CaMg2Sn2 in I4/mmm; DFT-r2SCAN; resistivity–mean free path product along the worst axis: 36.0 ×10⁻¹⁶ Ω m²
intermetallic CaHf2Pd3 in P4/mmm; DFT-r2SCAN; resistivity–mean free path product along the worst axis: 23.2 ×10⁻¹⁶ Ω m²
ScRuB4 (scandium ruthenium boride) in Pbam; DFT-r2SCAN; resistivity–mean free path product along the worst axis: 30.1 ×10⁻¹⁶ Ω m²
Ti5P3O in P63/mcm; DFT-r2SCAN; resistivity–mean free path product along the worst axis: 29.1 ×10⁻¹⁶ Ω m²